InPt(010) slab (space group C2/m) by DFT-r2SCAN -> work function φ 4.60 eV
Sc3WRu4 (space group P4/mmm), (421) surface by DFT-r2SCAN -> work function φ 3.61 eV
SnNiNd₂(101) slab (space group Cmcm), treated as non-magnetic by DFT-PBEsol -> work function φ 3.58 eV
In₂Mg(001) slab (space group I4/mmm) by r2SCAN+rVV10 -> work function φ 4.41 eV
Hf3Ge (space group P42/n), (310) surface by DFT-r2SCAN -> work function φ 3.57 eV
IrZr(111̄) slab (space group P2₁/m) by DFT-r2SCAN -> work function φ 4.14 eV
Zr₄BN(100) slab (space group C2/m) by DFT-r2SCAN -> work function φ 3.98 eV
Hf5InSb3 (space group P63/mcm), (11-20) surface by DFT-r2SCAN -> work function φ 3.77 eV
Ni₂ThSi₂(103) slab (space group I4/mmm), treated as non-magnetic by DFT-r2SCAN -> work function φ 3.93 eV
IrBaSb₂(010) slab (space group Cmcm) by DFT-r2SCAN -> work function φ 4.41 eV
Ta₅ScC₆(101̄) slab (space group C2/m) by DFT-r2SCAN -> work function φ 3.40 eV
GaFe(001) slab (space group Pmna) by DFT-r2SCAN -> work function φ 4.35 eV